Calculated properties

We ran rMS-RPBEl on Ca2Ir3Sn (R-3m) and found that its volume is 19 Å³/atom.
We ran HISS on YGeSi (#63) and found that its volume is 21 Å³/atom.
When Fe3Co3Pt2 (#99) is calculated with GGA-PBEsol, the volume is 12 Å³/atom.
We ran HSEsol on NiAlPb (#216) and found that its volume is 18 Å³/atom.